First-principles data

Task: estimate the GGA-PBE result for a neutral Ni vacancy defect in NiCdO2 (R-3m, No. 166) (simulation box of 32 atoms) (remark: doubtful: the moment doesn't fit the electron count, so bands are partly filled on this k-mesh).
Answer: net spin moment of the cell 2.63 μB and largest spin moment on one atom 1.474 μB

Q: What does revPBE give for a neutral C vacancy defect (next to 3 Si and 1 Ti) in TiSiC2 (P63mc, No. 186) (simulation box of 32 atoms) (remark: doubtful: the moment doesn't fit the electron count, so bands are partly filled on this k-mesh)?
A: The net spin moment of the cell is 0.617 μB and the largest spin moment on one atom is 0.081 μB.

Q: What does GGA-PBE give for As at the Se position in antifluorite lithium selenide (Fm-3m, No. 225) (1 of 16 replaced)?
A: The net spin moment of the cell is 1 μB and the largest spin moment on one atom is 0.214 μB.

Task: estimate the r²SCAN+rVV10 result for Cd at the In position in AlInN2 (P3m1, No. 156) ((0001) biaxial strain ε∥ = +1.5% (ordered-cell indexing), 1 of 9 sublattice sites).
Answer: net spin moment of the cell 1 μB and largest spin moment on one atom 0.159 μB

Task: estimate the GGA-PBE result for Pb at the Ga position in IGZO (R3m, No. 160) (1 of 4 replaced) (remark: doubtful).
Answer: net spin moment of the cell 0.119 μB and largest spin moment on one atom 0.026 μB

Q: What does PBE+D3 give for a neutral P interstitial in wurtzite BP (P63mc) (36-atom cell) (remark: doubtful)?
A: The net spin moment of the cell is 0.097 μB and the largest spin moment on one atom is 0.017 μB.

Q: What does LDA give for a neutral Cr-on-Cu antisite in CuCrS2 (R3m) (28-atom cell)?
A: The net spin moment of the cell is 24 μB and the largest spin moment on one atom is 3.397 μB.

Task: estimate the GGA-PBEsol result for Cd at the Al position in AlGa3O6 (R3, No. 146) (1 of 4 replaced).
Answer: net spin moment of the cell 1 μB and largest spin moment on one atom 0.093 μB

Q: What does WC give for Zn at the Sb position in SbFeO3 (R3c, No. 161) (1 of 6 replaced) (remark: doubtful)?
A: The net spin moment of the cell is 0.124 μB and the largest spin moment on one atom is 3.624 μB.

Task: estimate the r²SCAN result for Y at the Sr position in cubic strontium fluoride (1 of 8 replaced) (remark: doubtful).
Answer: net spin moment of the cell 0.111 μB and largest spin moment on one atom 0.003 μB

Task: estimate the GGA-PBEsol result for Ga at the Ge position (6-fold site) in Sn2Ge3SiN8 (Cm, No. 8) (1 of 6 replaced) (remark: doubtful).
Answer: net spin moment of the cell 0.087 μB and largest spin moment on one atom 0.017 μB

Task: estimate the r²SCAN+D3(BJ) result for P at the Se position (site 3 of 3) in SnGeSSe3 (P3m1, No. 156) (1 of 12 replaced).
Answer: net spin moment of the cell 1 μB and largest spin moment on one atom 0.290 μB

Task: estimate the GGA-PBE result for K at the Ba position in CuSrBaO2Br (R3m, No. 160) (1 of 4 replaced) (remark: doubtful).
Answer: net spin moment of the cell 1.001 μB

Task: estimate the rev-vdW-DF2 result for Au at the Cd position (site 2 of 2) in ZnMgCd2Te4 (I-4, No. 82) (1 of 8 replaced) (remark: doubtful).
Answer: net spin moment of the cell 0.178 μB and largest spin moment on one atom 0.028 μB

Q: What does GGA-PBE give for N substituting for O (site 5 of 8) in SiO2 (P1) (12.5% N)?
A: The net spin moment of the cell is 1 μB and the largest spin moment on one atom is 0.803 μB.

Q: What does GGA-PBEsol give for a neutral H interstitial in Zn2SiO4 (I-42d) (28-atom cell) (remark: doubtful)?
A: The net spin moment of the cell is 0.265 μB and the largest spin moment on one atom is 0.004 μB.

Task: estimate the GGA-PBE result for a neutral K vacancy defect in K3CsCl4 (Pm-3m, No. 221) (simulation box of 32 atoms).
Answer: net spin moment of the cell 1 μB and largest spin moment on one atom 0.095 μB

Q: What does TASK give for a neutral Ti-on-Pt antisite (next to 1 Ge, 3 Si and 4 Ti) in Pt2Ti2GeSi (R3m, No. 160) (simulation box of 24 atoms) (remark: doubtful: the moment doesn't fit the electron count, so bands are partly filled on this k-mesh)?
A: The net spin moment of the cell is 4.212 μB and the largest spin moment on one atom is 1.110 μB.

Q: What does LDA give for Cd at the Ga position (next to 1 Ga and 3 Te) in Ga2TeSe (P-6m2, No. 187) (1 of 16 replaced) (remark: doubtful)?
A: The net spin moment of the cell is 0.330 μB and the largest spin moment on one atom is 0.015 μB.

Q: What does HSEsol give for a neutral Al-on-As antisite in wurtzite AlAs (P63mc) (72-atom cell) (remark: doubtful)?
A: The net spin moment of the cell is 2 μB and the largest spin moment on one atom is 0.173 μB.

Task: estimate the LAK result for Ge substituting for Ga in CrGaO3 (R3c) (12.5% Ge).
Answer: net spin moment of the cell 25 μB and largest spin moment on one atom 3.072 μB

Q: What does GGA-PBEsol give for a neutral Mn vacancy in MnRh2O4 (Fd-3m) (28-atom cell) (remark: doubtful: the moment doesn't fit the electron count, so bands are partly filled on this k-mesh)?
A: The net spin moment of the cell is 5.332 μB and the largest spin moment on one atom is 4.155 μB.

Task: estimate the LDA result for Mg substituting for In in ZnIn2S4 (Fd-3m) (25% Mg) (remark: doubtful: the moment doesn't fit the electron count, so bands are partly filled on this k-mesh).
Answer: net spin moment of the cell 0.581 μB and largest spin moment on one atom 0.044 μB

Task: estimate the GGA-PBEsol result for a neutral Ti-on-Sr antisite in SrTiO2Se (P4mm) (30-atom cell) (remark: doubtful: the moment doesn't fit the electron count, so bands are partly filled on this k-mesh).
Answer: net spin moment of the cell 1.038 μB and largest spin moment on one atom 0.297 μB